{"formula": "Sr2CoZnO2Se2", "sg": "No. 156", "xc": "PBE0", "volume [Å³ per atom]": 20.7}
{"formula": "C18H10Cl2O2Se2", "sg": "No. 2", "xc": "rVV10", "calculated smallest direct gap [eV]": 1.082}
{"formula": "Ag2CdSnTe4", "sg": "No. 121", "xc": "PBEsol", "remark": "without LO-TO splitting", "highest zone-center phonon [cm⁻¹]": 180}
{"formula": "In2Al2BP5", "sg": "No. 8", "case": "biaxial ε_∥ = -2.4%, (010) plane", "xc": "r2SCAN", "energy relative to the unstrained cell [meV/atom]": 14.62, "mean in-plane stress, positive in tension [GPa]": -4.798}